DFT results

Compound & Case & Theory & Remark & Mean initial-state chemical shift in O 1s binding energy with respect to the same sites in the defect-free host [eV] \\
\hline
amorphous InGaZnO4 (cooled at 270 K/ps) & 12 O atoms (those within 4 Å of the defect) at an O vacancy (charge +2; the missing O was bonded to 2 In and 1 Zn; nearest metals Zn at 2.0 Å, In at 2.0 Å, In at 2.6 Å, Ga at 3.1 Å and Ga at 3.2 Å) & r²SCAN & not checked against measurements; a learned potential made the glass; without the cell's charged background, about 0.2 eV higher per unit of positive charge & 0.25 \\